Simulation summary

At the PBEsol level, RbHf2PCl6 [P4/mmm] shows a D(E) averaged from about 0.2 eV below to about 0.2 eV above EF of 1.096 states/eV per atom.
At the LAK level, Fe2PBi [P-6m2, no. 187] (at 7.5 gigapascals) shows a D(E) averaged from about 0.2 eV below to about 0.2 eV above EF of 0.802 states/eV per atom, a mean magnitude of the group velocity on the Fermi surface of 3.360 10⁵ m/s, a spin polarisation near the Fermi level of -42.33 % and a largest on-site spin moment of 2.287 μ_B.
At the LDA (VWN) level, AuNiB [Pmn21, no. 31] (lattice parameters set to PdNiB values) shows a D(E) averaged from about 0.2 eV below to about 0.2 eV above EF of 0.235 states/eV per atom.
According to SCAN, AuS [F-43m, no. 216] has a D(E) averaged from about 0.2 eV below to about 0.2 eV above EF of 0.718 states/eV per atom, a mean magnitude of the group velocity on the Fermi surface of 5.901 10⁵ m/s and a ΔE relative to the WZ phase of 4.26 meV per atom.